Simulation summary

We ran DFT-HSE06 on a B-for-N substitution (BN) in GaN and found that its emission FWHM at 300 K for hole capture in charge state -1 is 0.46 eV.